{"compound": "YbIrF7", "space_group": "P21", "method": "r2SCAN shifted to the HSE06 gap", "long-wavelength refractive index": 1.85, "ion-clamped dielectric constant": 3.43, "589 nm refractive index": 2.81, "optical birefringence (λ → ∞)": 0.061, "Δn(589 nm)": 0.560, "photon energy hν at the 1 per micron onset of direct absorption [eV]": 2.17}
{"compound": "NaAuTe2", "space_group": "P21/c", "method": "r2SCAN+rVV10", "energy above hull (E_hull) [meV per atom]": 0.0, "cohesive energy (E_coh) [eV per atom]": 2.96, "crystallographic density Dx [g/cm³]": 6.79, "ΔHf (incl. SOC) [eV per atom]": -0.471}